Calculated properties

| Compound | Symmetry | Functional | Calculated bandgap [eV] |
|---|---|---|---|
| AsLiO4Zn | I-4 | hybrid DFT (HSE06) | 5.13 |